{"formula": "cubic B1 In1 Ta3", "sg": "#221", "xc": "LDA", "density of states within about 0.2 eV of the Fermi level [states/eV per atom]": 1.002}
{"formula": "RuPtAl2", "sg": "Pmmm", "xc": "r²SCAN", "density of states within about 0.2 eV of the Fermi level [states/eV per atom]": 0.202, "mean Fermi velocity [10⁵ m/s]": 8.100, "Drude plasma energy (mean over directions) [eV]": 5.286, "resistivity times mean free path, ρλ (mean over directions) [10⁻¹⁶ Ω m²]": 15.64}
{"formula": "tetragonal As1 Nb1 Si1", "sg": "#129", "case": "-2% biaxial strain in the (110) plane", "xc": "HSE06", "density of states within about 0.2 eV of the Fermi level [states/eV per atom]": 0.168, "energy relative to the unstrained cell [meV/atom]": 18.22, "mean in-plane stress, positive in tension [GPa]": -9.599}
{"formula": "tetragonal Ge1 Si1 Ta2 Ti2", "sg": "#99", "case": "+1.5% shear strain between [110] and [001]", "xc": "HSE06", "density of states within about 0.2 eV of the Fermi level [states/eV per atom]": 0.405, "energy relative to the unstrained cell [meV/atom]": 0.416, "shear stress [GPa]": 0.875}
{"formula": "trigonal C4 Mo1 Nb1 Si2", "sg": "#156", "case": "at 4 GPa", "xc": "r2SCAN+SOC", "density of states within about 0.2 eV of the Fermi level [states/eV per atom]": 0.435}
{"formula": "cubic C1 Zn1 Zr3", "sg": "#221", "xc": "PBEsol", "density of states within about 0.2 eV of the Fermi level [states/eV per atom]": 0.499, "shear modulus (Hill average) [GPa]": 93.49, "Young's modulus (Hill average) [GPa]": 229.9, "elastic constant C11 [GPa]": 315.1, "elastic constant C12 [GPa]": 55.10, "elastic constant C44 [GPa]": 74.78}
{"formula": "Sn2S3Te", "sg": "P3m1", "xc": "HSE12s", "density of states within about 0.2 eV of the Fermi level [states/eV per atom]": 0.206}
{"formula": "trigonal Al1 Ga3 N2 Sb2", "sg": "#156", "xc": "r²SCAN", "density of states within about 0.2 eV of the Fermi level [states/eV per atom]": 0.191}
{"formula": "cubic Cu4 Mg1 Ta1", "sg": "#216", "xc": "r²SCAN", "density of states within about 0.2 eV of the Fermi level [states/eV per atom]": 0.620, "Drude plasma energy (mean over directions) [eV]": 3.463, "resistivity times mean free path, ρλ (mean over directions) [10⁻¹⁶ Ω m²]": 13.73}
{"formula": "monoclinic Co4 Lu1 Y3", "sg": "#8", "case": "at 7.5 GPa", "xc": "r2SCAN+SOC", "density of states within about 0.2 eV of the Fermi level [states/eV per atom]": 0.783}
{"formula": "trigonal Al3 Au2", "sg": "#164", "xc": "r2SCAN-L", "density of states within about 0.2 eV of the Fermi level [states/eV per atom]": 0.284}
{"formula": "orthorhombic Au1 Mg1 Pd1 Pt1", "sg": "#47", "xc": "LDA", "density of states within about 0.2 eV of the Fermi level [states/eV per atom]": 0.594, "mean Fermi velocity [10⁵ m/s]": 4.773}
{"formula": "cubic Co1 Cu4 Ta1", "sg": "#216", "case": "on the lattice of TaIrCu4", "xc": "r2SCAN+rVV10", "remark": "doubtful: the cells may be in different spin or electronic states, so their differences needn't come from the stated change", "density of states within about 0.2 eV of the Fermi level [states/eV per atom]": 0.580}
{"formula": "ZrTa2C", "sg": "Cmmm", "case": "+2% biaxial strain in the (001) plane, other dimensions held", "xc": "LDA", "density of states within about 0.2 eV of the Fermi level [states/eV per atom]": 0.598, "mean Fermi velocity [10⁵ m/s]": 3.260}
{"formula": "tetragonal Al1 Co2 Ge1", "sg": "#123", "xc": "HSE12s", "density of states within about 0.2 eV of the Fermi level [states/eV per atom]": 0.415, "spin polarisation near the Fermi level [%]": -58.03, "largest spin moment on one atom [μB]": 1.355}
{"formula": "tetragonal N2 Sn1 Y2", "sg": "#139", "xc": "AM05", "density of states within about 0.2 eV of the Fermi level [states/eV per atom]": 0.159}
{"formula": "tetragonal Co2 Cs1 P2", "sg": "#139", "xc": "revTPSS", "density of states within about 0.2 eV of the Fermi level [states/eV per atom]": 0.476}
{"formula": "Rh2CuSi", "sg": "Fm-3m", "xc": "vdW-DF-cx", "density of states within about 0.2 eV of the Fermi level [states/eV per atom]": 0.375, "mean Fermi velocity [10⁵ m/s]": 5.351}
{"formula": "PtZnAg2", "sg": "P-6m2", "case": "on the lattice of PtAuAg2", "xc": "r²SCAN", "density of states within about 0.2 eV of the Fermi level [states/eV per atom]": 0.353, "Drude plasma energy (mean over directions) [eV]": 7.151, "Drude plasma energy (in the basal plane) [eV]": 7.927, "Drude plasma energy (along c) [eV]": 5.266, "resistivity times mean free path, ρλ (mean over directions) [10⁻¹⁶ Ω m²]": 9.404, "resistivity times mean free path, ρλ (in the basal plane) [10⁻¹⁶ Ω m²]": 7.608}
{"formula": "cubic Mo2 Rh1", "sg": "#227", "xc": "LDA", "density of states within about 0.2 eV of the Fermi level [states/eV per atom]": 0.682}
{"formula": "Sc3Pt2Al", "sg": "Immm", "xc": "r2SCAN+SOC", "density of states within about 0.2 eV of the Fermi level [states/eV per atom]": 0.563}
{"formula": "Ta5Mo3", "sg": "Pmm2", "xc": "OFR2", "density of states within about 0.2 eV of the Fermi level [states/eV per atom]": 0.829}
{"formula": "orthorhombic Ni3 Rh2", "sg": "#71", "case": "-1.5% biaxial strain in the (100) plane", "xc": "r²SCAN", "density of states within about 0.2 eV of the Fermi level [states/eV per atom]": 0.978, "spin polarisation near the Fermi level [%]": -62.90, "largest spin moment on one atom [μB]": 0.952, "energy relative to the unstrained cell [meV/atom]": 7.612}
{"formula": "orthorhombic B5 N4 Sb1", "sg": "#44", "xc": "LDA", "density of states within about 0.2 eV of the Fermi level [states/eV per atom]": 0.182}
{"formula": "Sc3CoAu2", "sg": "P4/mmm", "case": "on the lattice of Sc3CoPd2", "xc": "TASK", "density of states within about 0.2 eV of the Fermi level [states/eV per atom]": 0.573}
{"formula": "monoclinic Hf1 O6 V1 W1", "sg": "#3", "xc": "LDA", "density of states within about 0.2 eV of the Fermi level [states/eV per atom]": 0.449, "spin polarisation near the Fermi level [%]": -1.83, "largest spin moment on one atom [μB]": 0.772}
{"formula": "orthorhombic Mo1 Si4 Ta1 Ti2", "sg": "#25", "xc": "r²SCAN", "density of states within about 0.2 eV of the Fermi level [states/eV per atom]": 0.460}
{"formula": "trigonal As1 Ga4 N3", "sg": "#156", "case": "+3% uniaxial strain along [1-100]", "xc": "LDA", "density of states within about 0.2 eV of the Fermi level [states/eV per atom]": 0.090}
{"formula": "trigonal C1 V2", "sg": "#164", "case": "+3% uniaxial strain along [0001]", "xc": "AM05", "density of states within about 0.2 eV of the Fermi level [states/eV per atom]": 0.525, "energy relative to the unstrained cell [meV/atom]": 12.03, "uniaxial stress, positive in tension [GPa]": 12.14}
{"formula": "orthorhombic Sb2 Zn1 Zr1", "sg": "#38", "case": "on the lattice of ZrAlSb2", "xc": "LDA", "density of states within about 0.2 eV of the Fermi level [states/eV per atom]": 0.639}
{"formula": "hexagonal Sc2 Si1", "sg": "#189", "case": "on the lattice of Ti2Si", "xc": "optB88-vdW", "density of states within about 0.2 eV of the Fermi level [states/eV per atom]": 1.142}
{"formula": "tetragonal B1 Pt3 Y1", "sg": "#99", "xc": "BEEF-vdW", "density of states within about 0.2 eV of the Fermi level [states/eV per atom]": 0.172}